Computed values

crystal & space group & system & functional & remark & result & experimental value \\
\hline
silicon carbide (SiC) & No. 156 & +3% strain along the [0001] axis, no transverse cell relaxation & RPBE & - & hole mass (harmonic mean over directions) 0.604 m_e & unstrained SiC (phase not stated): hole mass 1 m_e \\
Al4AsSb3 & Cm & +1.5% biaxial strain in the (010) plane & DFT (PBE) & - & hole mass (harmonic mean over directions) 0.159 m_e; energy relative to the unstrained cell 4.529 meV/atom; mean in-plane stress, positive in tension 1.645 GPa & - \\
cubic perovskite strontium titanate & - & -1.5% (111) biaxial strain & GLLB-SC & doubtful & hole mass (harmonic mean over directions) 1.452 m_e & - \\
ordered GeS$_{0.25}$Se$_{0.75}$ & No. 6 & +1% (001) biaxial strain & rev-vdW-DF2 & - & hole mass (harmonic mean over directions) 0.484 m_e; energy relative to the unstrained cell 1.196 meV/atom; mean in-plane stress, positive in tension 0.923 GPa & - \\
GeSb$_{2}$Se$_{2}$Te$_{2}$ & - & free-standing 2D crystal, isotropic in-plane strain of -1.5% & DFT (PBEsol) & - & hole mass (harmonic mean over directions) 0.340 m_e; energy relative to the unstrained cell 3.532 meV/atom; mean in-plane stress, positive in tension -1.860 N/m & - \\
PbHg4S5 & Imm2 & +2% biaxial strain in the (100) plane & PBE+D3 & - & hole mass (harmonic mean over directions) 1.612 m_e & - \\
MgZn2Se3 & P3m1 & - & r2SCAN meta-GGA & - & hole mass (harmonic mean over directions) 0.353 m_e; shear modulus (Hill average) 24.30 GPa; Young's modulus (Hill average) 64.11 GPa; elastic constant C11 98.30 GPa; elastic constant C12 41.87 GPa & - \\
germanium telluride (GeTe) & - & free-standing 2D crystal & DFT-LDA & - & hole mass (harmonic mean over directions) 0.088 m_e; mean in-plane Young's modulus of the sheet 52.24 N/m & - \\
ordered W$_{0.5}$Mo$_{0.5}$Se$_{0.75}$Te$_{1.25}$ & No. 156 & -1% uniaxial deformation along [0001] & optB88-vdW & doubtful & hole mass (harmonic mean over directions) 0.735 m_e & - \\
ordered CuAl$_{0.5}$Ga$_{0.5}$S$_{2}$ & No. 82 & -3% (001) biaxial strain & DFT-LDA & doubtful & hole mass (harmonic mean over directions) 0.440 m_e & - \\
Ga3AlP3Sb & Pmm2 & on the lattice of Ga3AlAs3Sb & DFT (PBEsol) & - & hole mass (harmonic mean over directions) 0.112 m_e & - \\
wurtzite magnesium selenide & - & - & r2SCAN meta-GGA & - & hole mass (harmonic mean over directions) 0.625 m_e; melting point 1633 K & MgSe (rock salt, Fm-3m): melting point 1560 K \\
ordered La$_{4}$N$_{2}$S$_{1.5}$Se$_{1.5}$ & No. 6 & - & revPBE & - & hole mass (harmonic mean over directions) 1.044 m_e & - \\
orthorhombic barium titanate & - & +1.2% (001) biaxial strain & DFT (PBEsol) & - & hole mass (harmonic mean over directions) 1.206 m_e; energy relative to the unstrained cell 3.628 meV/atom; mean in-plane stress, positive in tension 3.942 GPa & - \\
Ca2ZrTiO6 & P4mm & - & r2SCAN meta-GGA & doubtful & hole mass (harmonic mean over directions) 1.587 m_e & - \\
PbCdPF & No. 129 & - & r2SCAN+rVV10+SOC & - & hole mass (harmonic mean over directions) 0.619 m_e; elastic constant C11 118.8 GPa; elastic constant C12 40.12 GPa; elastic constant C13 44.69 GPa; elastic constant C33 77.81 GPa & - \\